DFT results

* Cu₂Y₂Mg (space group P4/mbm, No. 127), (100) face, 11.4 Å film: HISS+SOC (remark: doubtful: it includes the strain energy of another functional's geometry) surface energy 1.27 J/m2
* CdFrI₃ (space group C2/m, No. 12), (001) face, 6.1 Å film: r²SCAN surface energy 0.06 J/m2
* NiBaGe₂ (space group R3̄m, No. 166), (112̄0) face, 6.1 Å film: r2SCAN+rVV10 surface energy 0.87 J/m2
* Sr2CdO3 (space group P-3m1), (10-10) surface, 15.4 Å film: LDA (remark: doubtful: it includes the strain energy of another functional's geometry) surface energy 1.38 J/m2
* MgHfIr2 (space group P4/mmm), (110) surface, 11.4 Å film: r²SCAN surface energy 2.18 J/m2
* In₂Ti₅Sb (space group I4/mmm, No. 139), (100) face, 10.4 Å film: r²SCAN surface energy 1.46 J/m2
* ordered Ta₀.₂Nb₀.₈Ru (space group P4/m, No. 83), (110) face, 10.1 Å film: r²SCAN surface energy 2.53 J/m2
* BaPdInGa (space group R3m), (11-20) surface, 4.5 Å film: rMS-RPBEl (remark: doubtful: it includes the strain energy of another functional's geometry) surface energy 0.61 J/m2